First-principles data

formula  symmetry  functional  result
Rb2NaFeO3  Cmme  r2SCAN+U shifted to the HSE06 gap  refractive index along the a axis at 589 nm 1.84; n_b(589 nm) 1.84; RI at 589 nm (along c) 1.83
Y2BrCl2  C2/m, No. 12  r2SCAN+rVV10 shifted to the HSE06 gap  principal refractive index at 589 nm (9° from a) 1.78; n_b(589 nm) 2.57; RI at 589 nm (close to the ab-plane normal) 2.78
Y2O2Te  P63/mmc  r2SCAN shifted to the HSE06 gap  ordinary index n_o at 589 nm (E ⊥ c) 2.58; RI at 589 nm (along c) 2.65
NpPbBO6  C2, No. 5  r2SCAN shifted to the HSE06 gap  index of refraction for 589 nm light polarized perpendicular to the bc-plane 2.37; RI at 589 nm (along c) 2.48; n_b(589 nm) 2.85
PuNa2Br5  Cmcm, No. 63  r2SCAN+rVV10 shifted to the HSE06 gap  refractive index along the a axis at 589 nm 1.65; n_b(589 nm) 1.67; RI at 589 nm (along c) 1.69
MgBaS2  P21/c, No. 14  r2SCAN+rVV10 shifted to the HSE06 gap  principal refractive index at 589 nm (19° from a) 2.22; n_b(589 nm) 2.23; refractive index n for 589 nm light polarised at 33° to the c axis 2.24
AlAgNa2As2  Ibam, No. 72  r2SCAN shifted to the HSE06 gap  refractive index along the a axis at 589 nm 3.67; n_b(589 nm) 3.32; RI at 589 nm (along c) 3.91
Cu2O5Se  C2/m, No. 12  r2SCAN shifted to the HSE06 gap  refractive index n for 589 nm light polarised at 9° to the c axis 1.99; n_b(589 nm) 2.06; refractive index at 589 nm for light polarized almost perpendicular to the bc plane 2.13
Ba3Ga2TiO8  P-3m1  r2SCAN shifted to the HSE06 gap  ordinary index n_o at 589 nm (E ⊥ c) 2.00; RI at 589 nm (along c) 2.06
CuKCs4Sb2  R-3m, No. 166  r2SCAN+rVV10 shifted to the HSE06 gap  ordinary index n_o at 589 nm (E ⊥ c) 3.24; RI at 589 nm (along c) 5.08
C3H5N5O3Zn  Cc, No. 9  r2SCAN+rVV10 shifted to the HSE06 gap  RI at 589 nm (along c) 1.56; n_b(589 nm) 1.77; index of refraction for 589 nm light polarized perpendicular to the bc-plane 1.81
InAg2NaF8  I422, No. 97  r2SCAN shifted to the HSE06 gap  ordinary index n_o at 589 nm (E ⊥ c) 1.69; RI at 589 nm (along c) 1.88